According to RPBE//rev-vdW-DF2, SiC_ad → Cad + Si_ad on the (110) surface of Mo has an Ea from the adsorbed reactant of 0.30 eV.
According to RPBE//rev-vdW-DF2, the reaction NHNH* → 2 NH* on Ru(0001) has an Ea from the adsorbed reactant of 0.72 eV and a transition-state energy relative to the gas-phase reactant of -0.92 eV.
At the r2SCAN+rVV10//rev-vdW-DF2 level, the Al(CH3)3Cl* fragmentation step giving Al(CH3)2Cl* + CH3* on an Rh(211) slab (remark: the same calculation in rev-vdW-DF2 missed its lab check; a pose with a barely broken bond is lower; the slab's lower magnetic state isn't used) shows an Ea from the adsorbed reactant of 0.12 eV.
According to r2SCAN+rVV10//rev-vdW-DF2, the reaction Ir(cyclo[CCH2CH2CHCHCH2CH2CH])(MeCp)* → Ir(MeCp)* + cyclo[CCH2CH2CHCHCH2CH2CH]* on Ir(211) (remark: the same calculation in rev-vdW-DF2 missed its lab check) has an Ea from the adsorbed reactant of 0.05 eV.